According to DD-RSH-CAM, an interstitial Pt atom in rhombohedral bismuth selenide has a shortest Pt–Se bond length, q = +4 of 2.55 Å, a shortest Pt–Se bond length, q = +3 of 2.54 Å, a shortest Pt–Se bond length, q = +2 of 2.53 Å and a shortest Pt–Se bond length, q = 0 of 2.38 Å.